Simulation summary

Calculations on H_i–Fe_i in Si (charge +1, spin 1, about Cs symmetry, nucleus: Si with 4 Si at 2.34 to 2.53 Å and 1 Fe at 2.35 Å, 2.35 Å from the atom with the most spin) with DD-PBE0 on HSE06 geometries (remark: rough, as it's sensitive to the k-mesh; the isotropic part lacks core polarization) yield an isotropic hyperfine interaction with the ²⁹Si nucleus of 16.4 MHz and a ²⁹Si anisotropic HFCC A_aniso (A∥ = A_iso + 2A_aniso) of 2.09 MHz. With r²SCAN on HSE06 geometries, we obtain for Mg on Si's site next to interstitial H in 4H-SiC (P63mc) (4H polytype, charge 0, spin 1/2, on the quasi-cubic site of Si, about C1 symmetry, nucleus: Si with 4 C at 1.86 to 1.91 Å, 1.87 Å from the atom with the most spin) (remark: the isotropic part lacks core polarization) an isotropic hyperfine interaction with the ²⁹Si nucleus of 23.0 MHz and a ²⁹Si anisotropic HFCC A_aniso (A∥ = A_iso + 2A_aniso) of 0.27 MHz.